Simulation summary

r2SCAN+D3(BJ) gives CdSiN₂ (P-6m2, #187) a density of 4.922 g/cm^3, a mean distance to the closest neighbouring atom of 1.946 Å, an a-axis lattice constant of 3.371 Å, a c-axis lattice parameter of 5.777 Å and an average of the 3 shortest interatomic distances from the Cd site of 1.946 Å.

CHGNet 0.3.0 (machine-learned potential) gives NiFeB₂ (Pmn2₁, #31) (uniaxial strain ∥ [100]: -0.75%) a V/N of 8.0 Å^3/atom.